Calculated properties

With GFN1-xTB (tight binding), we obtain for gamma-CuCl (ε_biax = -0.75% in the (110) plane) a lowest zone-center optical phonon frequency (negative if imaginary) of 218.2 cm⁻¹.
With DFT-PBE, we obtain for C11b Al2Fe a lowest zone-center optical phonon frequency (negative if imaginary) of 267.1 cm⁻¹.
Calculations on Al5As2Sb3 in I-4m2 (ε_biax = +1.5% in the (001) plane) with SevenNet-l3i5 (machine-learned potential) yield a lowest zone-center optical phonon frequency (negative if imaginary) of 48.67 cm⁻¹.
Calculations on SnZnSb2 in I-42d (-0.8% [001] uniaxial strain) with DFT-PBEsol yield a lowest zone-center optical phonon frequency (negative if imaginary) of 42.43 cm⁻¹.
Calculations on Cu3Co3MnNb in P-4m2 with SevenNet-l3i5 (machine-learned potential) yield a lowest zone-center optical phonon frequency (negative if imaginary) of 59.67 cm⁻¹.
Calculations on Zn6WTi in P4/mmm with DFT (LDA) yield a lowest zone-center optical phonon frequency (negative if imaginary) of 123.6 cm⁻¹.
Calculations on Na2YTe2F in Cmmm with SevenNet-0 (machine-learned potential) yield a lowest zone-center optical phonon frequency (negative if imaginary) of -109.6 cm⁻¹.
With PET-OMat-S (machine-learned potential), we obtain for ZnHg2S2Se in Imm2 a lowest zone-center optical phonon frequency (negative if imaginary) of 28.10 cm⁻¹.